DFT results

Zn₃Ba₃AsP₂H₃ in R3, rhombohedral was studied in SG4, where its computed band gap equals 1.1 eV.
SnBaN in P4₂/mmc, tetragonal was studied in DFT (r2SCAN), where its density of states within about 0.2 eV of the Fermi level equals 0.509 states/eV per atom.
Within MS2, NaMgP in P4/nmm is found to have a computed band gap of 2.3 eV.
Within DFT (r2SCAN), Ru₃Nb in I4/mmm, tetragonal is found to have a density of 11.30 g/cm³, a mean distance to the nearest neighbour of 2.729 Å, a lattice constant a of 3.859 Å, a lattice constant c of 7.819 Å and a shortest distance from Ru to another atom of 2.729 Å.